Simulation summary

| compound | space group | case | theory | result |
|---|---|---|---|---|
| (001) scheelite yttrium niobate surface | - | d_slab = 13.6 Å | SCAN+rVV10 | ionization potential 7.6 eV |
| magnesium oxide | - | Nb_Mg, 12.5% Nb substitution | r2SCAN+rVV10 | M_tot per cell 3 μ_B; highest spin moment of any atom 2.093 μ_B |
| trigonal LaPtSn | P31m, No. 157 | V_Sn^0, supercell of 27 atoms | r2SCAN | electronic density of states near the Fermi level (within about 0.4 eV) 0.433 states/eV per atom |
| W2STe3 | Pm | sheet, 1 layer | rev-vdW-DF2 | electronic density of states near the Fermi level (within about 0.2 eV) 0.254 states/eV per atom |